First-principles data

We ran PBE+D2 on GaInS3 [R3c] (remark: doubtful: it includes the strain energy of another functional's geometry) and found that its mixing energy relative to In2S3 and Ga2S3 in the R-3c structure is 13.63 meV per atom.